First-principles data

Formula & Space group & Functional & Result \\
\hline
MgSnGe2O6 & C2/c & r2SCAN & energy spacing of the two uppermost valence bands 0.52 eV \\
Fr₂TlAlCl₆ & Fm3̄m, cubic & r²SCAN+rVV10 shifted to the HSE06 gap & zero-frequency electronic refractive index 1.81; optical permittivity ε_opt 3.28; real part of the complex refractive index at 589 nm 1.85; Abbe number (νd) 32; photon energy at which the direct absorption coefficient reaches 1 μm⁻¹ 5.08 eV; calculated excess of the optical onset over the energy gap 0.46 eV \\
HfCoSi2 & Immm & r2SCAN & cell volume per atom 13.7 Å^3/atom \\
Al₂SiTe & I4̄2d, tetragonal & r²SCAN+rVV10 & in-plane electron effective mass m*ab 0.34 m0; me* along c 0.66 m0 \\